Calculations on a random substitutional alloy of (Ga0.75Ag0.25)2O3 (C2/m) with r2SCAN (remark: The cell didn't keep the structure that is given, since its atoms moved up to 0.9 Å from their sites, so its values are those of a distorted form) yield a formation energy per atom of -1.47 eV atom⁻¹. With HSE06, we obtain for the carbon–carbon complex (C_O–C_O) in α-aluminum oxide (remark: C_O–C_O(+4) may not be converged; the host may rearrange around C_O–C_O(+4); a level of C_O–C_O may be missing) a metastable (5+/4+) transition level above the valence band of 0.19 eV, a metastable (5+/4+) transition level below the conduction band of 7.92 eV, a metastable (4+/3+) transition level above the valence band of 2.42 eV and a metastable (4+/3+) transition level below the conduction band of 5.69 eV. With r2SCAN with HSE06 band edges, we obtain for a fluorine interstitial (F_i) in AgAuF4 (silver tetrafluoroaurate) (I4/mcm) a number of unpaired electrons (q = 0) of 1 and a number of unpaired electrons (q = -1) of 0.00. With r2SCAN, we obtain for the vacancy–tellurium complex (V_As–Te_As) in CuAu-I ordered In0.5Ga0.5As (chemically ordered alloy) a metastable (1+/0) donor level above the valence band of 0.33 eV. With r2SCAN, we obtain for the (001) facet of Ag2HgSiS4 (I-42m) (terminated by a half-occupied layer of Ag, with 2 S beneath, from the bulk band edges) an IP of 5.19 eV. With r2SCAN with HSE06 band edges, we obtain for calcium-site lithium (Li_Ca) in Ca2B6O11 (dicalcium hexaborate) (P2_1/c) (Wyckoff 4e, x = 0.42, y = 0.16, z = 0.64) (remark: further charges may be stable) an emission linewidth at room temperature for electron capture by the 0 charge state of 0.96 eV. With r2SCAN, we obtain for the (010) facet of ordered Sr1.5Ca1.5Au2 (Amm2) (terminated by a half-occupied layer of Ca, with Sr beneath) a surface relaxation Δz of the outer Ca atoms (relative to the slab center, outward positive) of 0.01 Å. Calculations on the (100) facet of CoTi2S4 (C2/m) (terminated by a half-occupied layer of Co, with 2 S beneath) with r2SCAN yield a surface energy γ of 0.66 J/m^2.